Zr4CO in Pnc2; DFT-r2SCAN; C11: 308 GPa; C12: 87.6 GPa; C13: 97.5 GPa; C22: 272 GPa; C23: 109 GPa; C33: 283 GPa